ZnCdAs8 in P-1, No. 2 / DFT (LDA) (remark: doubtful: it includes the strain energy of another functional's geometry) / energy of mixing from CdAs4 and ZnAs4 in the P21/c structure: 2.465 meV/atom